CaZn2Cu4 (space group #139) was studied in DFT-LDA, where its density of states within about 0.2 eV of the Fermi level equals 0.344 states/eV per atom. VRu2Zn (space group P4/mmm) (at 12 GPa) was studied in r2SCAN meta-GGA, where its lattice constant a equals 2.950 Å, its lattice constant c equals 5.840 Å, its density equals 10.40 g/cm³, its mean distance to the nearest neighbour equals 2.537 Å, its shortest distance from Ru to its first shell of neighbours equals 2.528 Å and its longest distance from Ru to its first shell of neighbours equals 2.985 Å. Within WC, Nb3W2Al (space group #123) (keeping the V3W2Al lattice) is found to have a calculated band gap of 0.00 eV. LiCo2GaSe4 (space group #121) was studied in HSE06 hybrid DFT, where its net magnetic moment equals 0.00 μB per atom.